When an ordered monolayer of the phosphonic acid C6H6F9O3P (R-PO(OH)2 → RPO3H* + H*, R = 1H,1H,2H,2H-perfluorohexyl, H* on a surface anion) on clean GaN(10-10) surface is calculated with r2SCAN+rVV10 on rev-vdW-DF2 geometries (remark: not checked against measurements; a small difference, which magnifies errors; at one density or more, protons moved, so the layer isn't quite the equation's product), the grafting energy per additional molecule between grafting densities of 2.03 and 2.43 nm⁻² (negative = favourable) is -5.3 eV and the grafting energy per additional molecule between grafting densities of 2.43 and 3.04 nm⁻² (negative = favourable) is -6.5 eV.